First-principles data

With r2SCAN+U+rVV10, we obtain for MnF2 (space group Pbcn) a total magnetic moment per atom of 0.00 μB/atom. With r2SCAN+DMFT at 600 K with a fixed double counting, paramagnetic, we obtain for CrMn2GeC (space group Cmcm, no. 63) (double counting: fixed, bands: r2scan, kelvin: 600) a DMFT spectral gap in the paramagnetic state of 0.0 eV, a long-lived local magnetic moment (DMFT) of 1.76 μB and a DMFT local moment μ_loc (instantaneous) of 2.56 μB. With r2SCAN+U, we obtain for BeMnO2 (space group Pna21, no. 33) an average volume per atom of 9.6 Å³ per atom. With r2SCAN+rVV10, we obtain for TiP (space group P63/mmc) an E_form of -1.28 eV per atom. As measured, TiP (hexagonal, P63/mmc) has a formation enthalpy of -283 kJ/mol (298 K). Calculations on Zr2PtIn2 (space group I41/amd) with r2SCAN yield an E_form of -0.66 eV per atom. With r2SCAN, we obtain for La3B2 (space group P-31m, no. 162) an E_form of -0.01 eV per atom. With r2SCAN+rVV10, we obtain for La2Zn3P4 (space group P21/m, no. 11) a ρ of 5.19 g cm⁻³, an energy relative to competing phases of -5 meV per atom and a cohesive energy of 4.07 eV per atom. With r2SCAN, we obtain for VWCu2 (space group Ibam) an E_form of -0.02 eV per atom. Calculations on V4HO4(PO4) (space group P4/n, no. 85) with r2SCAN+U yield a largest site-resolved magnetic moment of 1.43 μB, a magnetization of 0.00 T and an E(lowest non-FM order) − E(FM) of -36.2 meV per magnetic atom. With r2SCAN, we obtain for Y2ZrNi3Si3 (space group P-6m2, no. 187) an E_form of -0.84 eV per atom. With r2SCAN+rVV10, we obtain for MgMoF8 (space group P2/c, no. 13) an average volume per atom of 12.8 Å³ per atom. With r2SCAN+rVV10, we obtain for YCuNiS4 (space group Pm) a total magnetic moment per atom of 0.00 μB/atom. With HSE06, we obtain for Cu2InGaS4 (space group I-42m, no. 121) a calculated band gap of 1.43 eV. Calculations on Ba2Fe3O7 (space group Cmc21) with r2SCAN yield an average volume per atom of 19.1 Å³ per atom. Calculations on the MnHfO3(01-12) surface (space group R3c, no. 161) with r2SCAN+U (remark: may be polar) yield a surface energy per unit area of 1.54 J/m^2. With PBEsol+DMFT at 600 K with a fixed double counting, paramagnetic, we obtain for Mn3Pd (space group P4/mmm, no. 123) a DMFT spectral gap in the paramagnetic state of 0.0 eV, a maximum root-mean-square z component of the instantaneous local moment in DMFT of 3.86 μB and a largest dynamically screened local magnetic moment along a single axis in the paramagnetic phase (DMFT) of 3.70 μB. With r2SCAN, we obtain for Mg2ZnO3 (space group R3m) a ρ of 3.80 g cm⁻³, an energy relative to competing phases of 79 meV per atom and a cohesive energy of 4.68 eV per atom. With r2SCAN, we obtain for HfTa2Sn3 (space group Fmmm, no. 69) an average volume per atom of 21.0 Å³ per atom. Calculations on HP-bismuth oxide (space group P31c, no. 159) with optB86b-vdW yield a ρ of 9.88 g cm⁻³ and an energy relative to competing phases of 30 meV per atom. Experiment gives Bi2O3 (α (bismite), P21/c) a density of 9.371 g/cm³ (298 K, X-ray density). Calculations on TiTaBi2 (space group P4/nmm) with r2SCAN+rVV10 yield a ρ of 10.99 g cm⁻³, an energy relative to competing phases of 144 meV per atom, a cohesive energy of 4.60 eV per atom and a D(EF) of 0.58 per eV per atom. Calculations on CoRuO2(BO3) (space group P21/c, no. 14) with r2SCAN+U yield a total magnetic moment per atom of 0.00 μB/atom. Calculations on Ni7Fe22O40 (space group P2, no. 3) with r2SCAN+U yield a ρ of 5.17 g cm⁻³ and an energy relative to competing phases of 25 meV per atom. Calculations on Zn3InSi (space group P-1) with r2SCAN yield a total magnetic moment per atom of 0.00 μB/atom. Calculations on gallium oxide (space group P63mc, no. 186) with r2SCAN yield an E_form of -2.06 eV per atom. Experiment gives Ga2O3 (C2/m) a formation enthalpy of -259.9 kcal/mol (298 K). Calculations on Y2GeS (space group R-3m) with r2SCAN+rVV10 yield a bulk modulus K of 77 GPa. Calculations on RaSnWO6 (space group Pnma, no. 62) with r2SCAN yield a ρ of 6.77 g cm⁻³, an energy relative to competing phases of 85 meV per atom and a cohesive energy of 5.73 eV per atom. With r2SCAN+U, we obtain for SrNiHf2O6 (space group Cmcm) a largest site-resolved magnetic moment of 1.66 μB, a magnetization of 0.00 T and an E(lowest non-FM order) − E(FM) of -68 meV per magnetic atom. Calculations on CsRbRuO4 (space group Pnma, no. 62) with r2SCAN yield a ρ of 4.32 g cm⁻³ and a cohesive energy of 4.20 eV per atom. Calculations on CoMn2Br6 (space group Pnnm) with r2SCAN+rVV10 yield an E_form of -0.97 eV per atom. With r2SCAN, we obtain for Cu5ScO4 (space group Pc, no. 7) an E_form of -1.29 eV per atom. Calculations on Ga2HfO5 (space group P21/c, no. 14) with r2SCAN yield an E_form of -2.67 eV per atom. With r2SCAN, we obtain for MgB12H9 (space group C2/m, no. 12) a shear modulus G of 32 GPa and a modulus of elasticity of 77 GPa.